Q: What does DFT (r2SCAN) give for Be3B7N7Te3 (No. 147)?
A: The volume is 13.9 Å³ per atom.

Q: What does DFT (r2SCAN) give for Ag3BS3 (No. 161)?
A: The density is 5.16 g/cm³, the energy above competing phases is 33 meV/atom and the cohesive energy is 3.62 eV/atom.

Task: estimate the hybrid DFT (HSE06) result for LiNiAlBr6 (P312).
Answer: theoretical least direct gap 3.71 eV and theoretical band gap with spin-orbit coupling 3.51 eV

Task: estimate the r2SCANh result for Cs8Hf2Zr2Ti11GeO35Te (No. 1).
Answer: formation energy -3.06 eV per atom

Task: estimate the DFT (r2SCAN) result for the ordered CuIn0.5Al0.5SeS (10-1) surface (No. 1).
Answer: surface energy 0.50 J/m²

Task: estimate the DFT (r2SCAN) result for CsNbTe2 (No. 194).
Answer: shear modulus 29 GPa and Young's modulus 71 GPa

Task: estimate the DFT (r2SCAN) result for La3BiO3 (No. 58).
Answer: density 7.11 g/cm³, energy above competing phases -11 meV/atom and cohesive energy 6.25 eV/atom

Task: estimate the r2SCAN+D4 result for TaSe (R-3m).
Answer: net magnetic moment 0.00 μB per atom